Calculated properties

When a neutral Sr vacancy (site 2 of 2) in Sr3ScTa2O9 (space group P-3m1) (30-atom cell, from the pure elements) is calculated with r2SCAN, the defect formation enthalpy ΔH_f is 1.8 eV.
When a neutral Si-on-Ge antisite (Si_{Ge}) (site 5 of 5) in monoclinic Sn4SiGe5 (space group Cm) (30-atom supercell, elemental reference states) is calculated with HSE06 (remark: doubtful: it includes the strain energy of another functional's geometry), the defect formation enthalpy ΔH_f is 0.2 eV.
When a neutral Si-on-C antisite (Si_{C}) in hexagonal Ti4SiC2Sb (space group P-6m2) (32-atom supercell, elemental reference states) is calculated with LAK (remark: doubtful: it includes the strain energy of another functional's geometry), the defect formation enthalpy ΔH_f is 3.6 eV.
When a neutral Nb-site vacancy (V_{Nb}) in triclinic MoNbS2Se2 (space group P-1) (24-atom supercell, elemental reference states) is calculated with PBEsol (remark: doubtful: it includes the strain energy of another functional's geometry), the defect formation enthalpy ΔH_f is 5.4 eV.